First-principles data

PET-OMat-S (machine-learned potential) gives AlCo₂CuO₄ in C2/m (-2% biaxial strain in the (001) plane) an E_strained − E_unstrained of 9.094 meV/atom and a direction-averaged in-plane stress σip (positive for tension) of -7.054 GPa.
SevenNet-0 (machine-learned potential) gives NbTaY₃La₃O₁₄ in P1 (-1.6% biaxial strain in the (001) plane) an E_strained − E_unstrained of 4.671 meV/atom and a direction-averaged in-plane stress σip (positive for tension) of -3.322 GPa.
CHGNet 0.3.0+D3(BJ) (machine-learned potential) predicts that Sn₂LaKO₆ in P4/mmm (-1% uniaxial strain along [001]) has an E_strained − E_unstrained of 1.015 meV/atom and a σ (uniaxial, tension positive) of -2.323 GPa.
PBEsol predicts that GaInN₂ in P-4m2 (-0.5% biaxial strain in the (001) plane) has an E_strained − E_unstrained of 0.390 meV/atom and a direction-averaged in-plane stress σip (positive for tension) of -0.954 GPa.
MEAM (force field) gives Fe₅Mn₂ in R-3m (+4.5% uniaxial strain along [0001], other dimensions held) an E_strained − E_unstrained of 17.35 meV/atom and a σ (uniaxial, tension positive) of 9.736 GPa.
rigid-ion Morse (force field) gives GeSiO₄ in Cmmm (+1.5% uniaxial strain along [100], other dimensions held) an E_strained − E_unstrained of 2.746 meV/atom and a σ (uniaxial, tension positive) of 6.441 GPa.
GFN1-xTB (tight binding) predicts that Ge₅Si₃ in P3m1 (+2.4% biaxial strain in the (0001) plane, other dimensions held) has an E_strained − E_unstrained of 13.94 meV/atom and a direction-averaged in-plane stress σip (positive for tension) of 3.692 GPa.
PBE gives GeSi₃ in Fmm2 (-1% biaxial strain in the (100) plane) an E_strained − E_unstrained of 2.294 meV/atom and a direction-averaged in-plane stress σip (positive for tension) of -1.639 GPa.
EAM (force field) predicts that PtCoFe₆ in P4/mmm (-2% uniaxial strain along [110]) has an E_strained − E_unstrained of 1.868 meV/atom and a σ (uniaxial, tension positive) of -2.542 GPa.
GFN1-xTB (tight binding) gives SnGe in P6₃mc (+1.6% uniaxial strain along [11-20], other dimensions held) an E_strained − E_unstrained of 2.169 meV/atom and a σ (uniaxial, tension positive) of 1.546 GPa.
PBEsol gives ZnGeN2 in P21/c (+1.5% biaxial strain in the (001) plane, other dimensions held) an E_strained − E_unstrained of 5.274 meV/atom and a direction-averaged in-plane stress σip (positive for tension) of 5.134 GPa.
PBEsol predicts that Ag₇LiO₄ in C2/m (+3% biaxial strain in the (100) plane) has an E_strained − E_unstrained of 3.352 meV/atom and a direction-averaged in-plane stress σip (positive for tension) of 1.349 GPa.
r2SCAN predicts that Pb₃Ba in R-3m (-2.25% biaxial strain in the (0001) plane, other dimensions held) (remark: doubtful) has an E_strained − E_unstrained of 9.228 meV/atom.
PET-MAD-S 1.6+D3(BJ) (machine-learned potential) gives YCuTe2 in P3m1 (+2.4% biaxial strain in the (10-10) plane, other dimensions held) an E_strained − E_unstrained of 11.96 meV/atom and a direction-averaged in-plane stress σip (positive for tension) of 2.776 GPa.
PET-OMat-S (machine-learned potential) predicts that ZnCd₂S₂Se in Imm2 (+2% uniaxial strain along [100]) has an E_strained − E_unstrained of 1.738 meV/atom and a σ (uniaxial, tension positive) of 1.091 GPa.
r2SCAN gives SnSi₃Ge₄ in Amm2 (+2.4% biaxial strain in the (001) plane) an E_strained − E_unstrained of 10.83 meV/atom and a direction-averaged in-plane stress σip (positive for tension) of 3.132 GPa.
PET-OMAD-S (machine-learned potential) predicts that Ge₁₃Si₃ in Cm (-1.5% uniaxial strain along [010]) has an E_strained − E_unstrained of 1.792 meV/atom and a σ (uniaxial, tension positive) of -1.716 GPa.
SevenNet-0 (machine-learned potential) predicts that wurtzite CdS in P63mc (-0.8% biaxial strain in the (0001) plane) has an E_strained − E_unstrained of 0.862 meV/atom and a direction-averaged in-plane stress σip (positive for tension) of -0.666 GPa.
CHGNet 0.3.0 (machine-learned potential) predicts that Cd₂Zn₂LaNaP₄ in Pm (+3% uniaxial strain along [010], other dimensions held) has an E_strained − E_unstrained of 4.864 meV/atom and a σ (uniaxial, tension positive) of 2.280 GPa.
PBEsol gives HgCd₂SeTe₂ in P3m1 (-0.75% biaxial strain in the (0001) plane) an E_strained − E_unstrained of 0.989 meV/atom and a direction-averaged in-plane stress σip (positive for tension) of -0.575 GPa.
PBEsol gives NbTaO₅ in Pm (-0.75% biaxial strain in the (001) plane) an E_strained − E_unstrained of 2.307 meV/atom and a direction-averaged in-plane stress σip (positive for tension) of -3.135 GPa.
PBE predicts that GeSi₂N₄ in P2₁/m (+1% biaxial strain in the (001) plane) has an E_strained − E_unstrained of 2.752 meV/atom and a direction-averaged in-plane stress σip (positive for tension) of 3.925 GPa.
PBE predicts that Al5InSb6 in P31m (+2% biaxial strain in the (0001) plane, other dimensions held) has an E_strained − E_unstrained of 8.661 meV/atom and a direction-averaged in-plane stress σip (positive for tension) of 2.120 GPa.
GFN1-xTB (tight binding) gives Ga₃In₂AlN₆ in Cm (+1% uniaxial strain along [100]) an E_strained − E_unstrained of 0.507 meV/atom and a σ (uniaxial, tension positive) of 1.142 GPa.